First-principles data

rhombohedral Pb7S6Te (R-3m, no. 166) | PET-MAD-S 1.6 (machine-learned potential) | shear modulus (Hill average): 25.89 GPa | Young's modulus (Hill average): 66.84 GPa | elastic constant C11: 86.30 GPa | elastic constant C12: 30.70 GPa | elastic constant C13: 42.90 GPa | elastic constant C33: 73.91 GPa
tetragonal Zn5In2Se8 (I-4m2, no. 119) | SevenNet-0 (machine-learned potential) | shear modulus (Hill average): 17.50 GPa | Young's modulus (Hill average): 45.81 GPa | elastic constant C11: 68.33 GPa | elastic constant C12: 19.88 GPa | elastic constant C13: 32.52 GPa | elastic constant C33: 53.07 GPa